Simulation summary

Calculations on MnPt (space group P4/mmm) with DFT-r2SCAN yield a bulk modulus of 182 GPa.

With r²SCAN+rVV10, we obtain for CuPS3 (space group P42/mnm) a bulk modulus of 34 GPa.

Calculations on orthorhombic LiTlCl2 (space group Cmcm, no. 63) with r²SCAN+rVV10 yield a bulk modulus of 26 GPa.

Calculations on monoclinic K3SiTe3 (space group C2/m, no. 12) with DFT-r2SCAN yield a bulk modulus of 16 GPa.

With r²SCAN+rVV10, we obtain for tetragonal AgCd2InSe4 (space group I-42m, no. 121) a bulk modulus of 54 GPa.

Calculations on tetragonal BaGa2Te4 (space group I422, no. 97) with r²SCAN+rVV10 yield a bulk modulus of 27 GPa.

With DFT-r2SCAN, we obtain for hexagonal Sc6Te2Se (space group P-62m, no. 189) a bulk modulus of 81 GPa.

With DFT-r2SCAN, we obtain for tetragonal Mg3In5 (space group I4/mmm, no. 139) a bulk modulus of 46 GPa.

Calculations on rhombohedral GaAlAsP (space group R3m, no. 160) with DFT-r2SCAN yield a bulk modulus of 81 GPa.

Calculations on orthorhombic MgCd2S3 (space group Cmc21, no. 36) with r²SCAN+rVV10 yield a bulk modulus of 62 GPa.

Calculations on trigonal MgNi2F6 (space group P-31m, no. 162) with r²SCAN+U yield a bulk modulus of 109 GPa.

Calculations on orthorhombic NaCN2H (space group Pbcm, no. 57) with r²SCAN+rVV10 yield a bulk modulus of 34 GPa.

With DFT-r2SCAN, we obtain for Ge2Te3 (space group P-31m) a bulk modulus of 23 GPa.

Calculations on (CH6N3)(N3O4) (space group P-1) with r²SCAN+rVV10 yield a bulk modulus of 21 GPa.

With DFT-r2SCAN, we obtain for monoclinic Ca4ZnO5 (space group C2/m, no. 12) a bulk modulus of 124 GPa.

Calculations on rhombohedral RbBS2 (space group R-3c, no. 167) with DFT-r2SCAN yield a bulk modulus of 16 GPa.